First-principles data

| formula | symmetry | functional | calculated bandgap [eV] | expt. |
|---|---|---|---|---|
| ferroelectric LiNbO3 | R3c | HSE06 hybrid DFT | 4.97 | optical gap 3.8 eV (single crystal, onset of fundamental absorption, approximate) |